Simulation summary

Calculations on the reaction Mo(cyclo[C(CHCH3)CHCHCHCHCH])(PhEt)* → Mo(PhEt)* + cyclo[C(CHCH3)CHCHCHCHCH]* on Mo(111) (PhEt: ethylbenzene) with harmonic transition-state theory on RPBE//rev-vdW-DF2 (remark: an adsorbate's ring lies on the surface, and has nearly left its metal; the barrier may be too low, as DFT didn't follow the whole path) yield a log10 of the forward rate constant in s⁻¹ at 200 °C of 8.2, a log10 of the forward rate constant in s⁻¹ at 300 °C of 9.0 and a log10 of the forward rate constant in s⁻¹ at 400 °C of 9.6.
Calculations on decomposition of Al(C$_{2}$H$_{5}$)$_{2}$Cl* to Al(C$_{2}$H$_{5}$)Cl* + C$_{2}$H$_{5}$* on D0₂₃-structured (I4/mmm) ZrAl$_{3}$(110) with Al termination with harmonic transition-state theory on r2SCAN+rVV10//rev-vdW-DF2 (remark: the same calculation in rev-vdW-DF2 missed its lab check on barriers; no saddle was found on the path) yield a log10 of the forward rate constant in s⁻¹ at 200 °C of 13.0, a log10 of the forward rate constant in s⁻¹ at 300 °C of 13.0, a log10 of the forward rate constant in s⁻¹ at 400 °C of 13.1, a log10 of the backward rate constant in site⁻¹ s⁻¹ at 300 °C and unit coverages of 12.1 and a log10 of the reaction probability per gas-surface collision at 300 °C of 0.0.
Calculations on the reaction Ni(dmap)2* → Ni(CH3N(CH3)CH2C(CH3)O)(dmap)* + H* on Ni/Si-terminated NiSi(111) precovered with 2.6 Si per nm² (1.54 nm² cell, dmap: 1-dimethylamino-2-propoxide) with harmonic transition-state theory on r2SCAN+rVV10//rev-vdW-DF2 (remark: the same calculation in rev-vdW-DF2 missed its lab check on clean surfaces' barriers; the barrier may be too high, as the path starts above the reactants' lowest state; may be too fast, as any rise to the separated fragments isn't counted) yield a log10 of the forward rate constant in s⁻¹ at 200 °C of 2.4, a log10 of the forward rate constant in s⁻¹ at 300 °C of 4.3, a log10 of the forward rate constant in s⁻¹ at 400 °C of 5.6 and a log10 of the reaction probability per gas-surface collision at 300 °C of 0.0.
Calculations on the reaction WH2Cp2* + O* → WH2(cyclo[CCHCHCHCH])(Cp)* + OH* on W(110) with harmonic transition-state theory on optB88-vdW//rev-vdW-DF2 (remark: the same calculation in rev-vdW-DF2 missed its lab check on barriers; an adsorbate's ring lies on the surface, and has nearly left its metal) yield a log₁₀(k$_{1}$/s⁻¹), forward step, per site with θ = 1 for each adsorbed reactant, T = 200 °C of -2.8, a log₁₀(k$_{1}$/s⁻¹), forward step, per site with θ = 1 for each adsorbed reactant, T = 300 °C of 0.0, a log₁₀(k$_{1}$/s⁻¹), forward step, per site with θ = 1 for each adsorbed reactant, T = 400 °C of 1.9 and a log10 of the backward rate constant in site⁻¹ s⁻¹ at 300 °C and unit coverages of 4.0.
With harmonic transition-state theory on optB88-vdW//rev-vdW-DF2, we obtain for the reaction Rh(acac)(cod)* + O* → Rh(cyclo[CCH2CH2CHCHCH2CH2CH])(acac)* + OH* on Rh(100) (acac: acetylacetonate, cod: 1,5-cyclooctadiene) (remark: the same calculation in rev-vdW-DF2 missed its lab check on barriers) a log₁₀(k$_{1}$/s⁻¹), forward step, per site with θ = 1 for each adsorbed reactant, T = 200 °C of 8.0, a log₁₀(k$_{1}$/s⁻¹), forward step, per site with θ = 1 for each adsorbed reactant, T = 300 °C of 8.8, a log₁₀(k$_{1}$/s⁻¹), forward step, per site with θ = 1 for each adsorbed reactant, T = 400 °C of 9.3 and a log10 of the backward rate constant in site⁻¹ s⁻¹ at 300 °C and unit coverages of 3.5.
Calculations on Al(CH$_{3}$)$_{2}$Cl* → Al(CH$_{3}$)Cl* + CH$_{3}$* on Cl-precovered (7.5 nm⁻²) Al/Ni-terminated NiAl(110) (surface cell area 0.94 nm²) with harmonic transition-state theory on optB88-vdW//rev-vdW-DF2 (remark: the same calculation in rev-vdW-DF2 missed its lab check on clean surfaces' barriers; the layer rearranges into a higher form than its reference, and a lower one may exist; an adsorbed state may be short-lived; only an estimate, as no saddle converged; may be too fast, as any rise to the separated fragments isn't counted) yield a log10 of the forward rate constant in s⁻¹ at 200 °C of 4.5, a log10 of the forward rate constant in s⁻¹ at 300 °C of 5.9 and a log10 of the forward rate constant in s⁻¹ at 400 °C of 6.8.
Calculations on the reaction CH3CH(CH3)OH* → CH3C(CH3)OH* + H* on Ru(0001) precovered with 1.3 hfac per nm² (1.59 nm² cell, hfac: hexafluoroacetylacetonate) with harmonic transition-state theory on r2SCAN+rVV10//rev-vdW-DF2 (remark: the same calculation in rev-vdW-DF2 missed its lab check on clean surfaces' barriers; may be too fast, as any rise to the separated fragments isn't counted) yield a log10 of the forward rate constant in s⁻¹ at 200 °C of 5.1, a log10 of the forward rate constant in s⁻¹ at 300 °C of 6.4 and a log10 of the forward rate constant in s⁻¹ at 400 °C of 7.4.
With harmonic transition-state theory on RPBE//rev-vdW-DF2, we obtain for the reaction IrO(MeCp)* → Ir(MeCp)* + O* on Ir(100) (remark: an adsorbate's ring lies on the surface, and has nearly left its metal) a log10 of the forward rate constant in s⁻¹ at 200 °C of 3.7, a log10 of the forward rate constant in s⁻¹ at 300 °C of 5.2 and a log10 of the forward rate constant in s⁻¹ at 400 °C of 6.3.
Calculations on the reaction Ta(CH3O)5(NH2)* → Ta(CH3OH)(CH3O)4(NH)* on N-terminated ε-TaN(10-11) with harmonic transition-state theory on rev-vdW-DF2 (remark: this method missed its lab check on barriers; the barrier may be far too high, as the path may not begin at the reactant's lowest pose; only an estimate, as no saddle converged) yield a log10 of the forward rate constant in s⁻¹ at 200 °C of 6.6, a log10 of the forward rate constant in s⁻¹ at 300 °C of 8.1, a log10 of the forward rate constant in s⁻¹ at 400 °C of 9.1 and a log10(k$_{rev}$/s⁻¹) at 300 °C of 7.4.
With harmonic transition-state theory on RPBE//rev-vdW-DF2, we obtain for the reaction Hf(CH3NCH2)(N(CH3)2)2(Cp)* → Hf(N(CH3)2)2(Cp)* + CH3NCH2* on Si-terminated HfSi(210) (axes b < c < a) (remark: no saddle was found on the path) a log10 of the forward rate constant in s⁻¹ at 200 °C of 12.9, a log10 of the forward rate constant in s⁻¹ at 300 °C of 13.1, a log10 of the forward rate constant in s⁻¹ at 400 °C of 13.1 and a log10 of the backward rate constant in site⁻¹ s⁻¹ at 300 °C and unit coverages of 6.5.
Calculations on the step CH$_{3}$N(CH$_{3}$)CHC(CH$_{3}$)O* → N(CH$_{3}$)$_{2}$* + CH$_{3}$C(CH)O* on the (001) surface of η2-CuAl (b < c < a) with Al/Cu termination with harmonic transition-state theory on RPBE//rev-vdW-DF2 yield a log10 of the forward rate constant in s⁻¹ at 200 °C of 8.4, a log10 of the forward rate constant in s⁻¹ at 300 °C of 9.3, a log10 of the forward rate constant in s⁻¹ at 400 °C of 9.9 and a log10 of the backward rate constant in site⁻¹ s⁻¹ at 300 °C and unit coverages of -0.6.
With harmonic transition-state theory on r2SCAN+rVV10//rev-vdW-DF2, we obtain for the reaction AlH(CH3)2* → Al(CH3)2* + H* on Al-terminated γ-TiAl(110) precovered with 17.5 F per nm² (surface cell area 1.37 nm²) (remark: the same calculation in rev-vdW-DF2 missed its lab check on clean surfaces' barriers; the surface itself rearranges; an adsorbed state may be short-lived; it may split as it lands; the layer has a lower arrangement that the search missed; the barrier may be too high, as the path starts above the reactants' lowest state; the layer rearranges into a higher form than its reference, and a lower one may exist; the search may have missed a lower arrangement of the layer; may include a further rebuilding of the surface; the slab's lower magnetic state isn't used) a log10 of the forward rate constant in s⁻¹ at 200 °C of 0.3, a log10 of the forward rate constant in s⁻¹ at 300 °C of 2.5 and a log10 of the forward rate constant in s⁻¹ at 400 °C of 4.1.
With harmonic transition-state theory on rev-vdW-DF2, we obtain for SiCl$_{4}$* → SiCl$_{3}$* + Cl* on Co/Si-terminated CoSi(100) with 0.6 iPr-dad per nm² (1.56 nm² cell, iPr-dad: 1,4-diisopropyl-1,4-diazabutadiene) (remark: this method missed its lab check on clean surfaces' barriers; DFT didn't follow the whole path; may be too fast, as any rise to the separated fragments isn't counted) a log10 of the forward rate constant in s⁻¹ at 200 °C of 9.7, a log10 of the forward rate constant in s⁻¹ at 300 °C of 10.1 and a log10 of the forward rate constant in s⁻¹ at 400 °C of 10.5.
With harmonic transition-state theory on RPBE//rev-vdW-DF2, we obtain for the reaction NiCp(NO)* → Ni(Cp)* + NO* on Ni-terminated δ-Ni2Si(100) (axes b < a < c) precovered with 7.6 H per nm² (surface cell area 1.05 nm²) (remark: the layer rearranges into a higher form than its reference, and a lower one may exist; may be too fast, as any rise to the separated fragments isn't counted) a log10 of the forward rate constant in s⁻¹ at 200 °C of 7.5, a log10 of the forward rate constant in s⁻¹ at 300 °C of 8.5, a log10 of the forward rate constant in s⁻¹ at 400 °C of 9.2 and a log10 of the reactive sticking coefficient at 300 °C, neglecting site blocking by the layer of -2.2.
Calculations on the elementary step Rh(CH$_{2}$CHCH$_{2}$)(CO)$_{2}$(ads) + H(ads) → Rh(CO)$_{2}$(ads) + CH$_{3}$CHCH$_{2}$(ads) on RhAl(110) (Al/Rh termination) precovered with 7.9 H atoms/nm² (surface cell area 1.01 nm²) with harmonic transition-state theory on optB88-vdW//rev-vdW-DF2 (remark: the same calculation in rev-vdW-DF2 missed its lab check on clean surfaces' barriers; the barrier may be too low, as DFT didn't follow the whole path; DFT didn't follow the whole path; may be too fast, as any rise to the separated fragments isn't counted) yield a log₁₀(k$_{1}$/s⁻¹), forward step, per site with θ = 1 for each adsorbed reactant, T = 200 °C of 4.8, a log₁₀(k$_{1}$/s⁻¹), forward step, per site with θ = 1 for each adsorbed reactant, T = 300 °C of 6.2 and a log₁₀(k$_{1}$/s⁻¹), forward step, per site with θ = 1 for each adsorbed reactant, T = 400 °C of 7.2.
With harmonic transition-state theory on optB88-vdW//rev-vdW-DF2, we obtain for the reaction Ti(CH3)(NH3)Cp2* → Ti(CH3)Cp2* + NH3* on N/Ti-terminated TiN(100) (remark: the same calculation in rev-vdW-DF2 missed its lab check on barriers) a log10 of the forward rate constant in s⁻¹ at 200 °C of 10.2, a log10 of the forward rate constant in s⁻¹ at 300 °C of 10.8, a log10 of the forward rate constant in s⁻¹ at 400 °C of 11.2 and a log10 of the backward rate constant in site⁻¹ s⁻¹ at 300 °C and unit coverages of 1.5.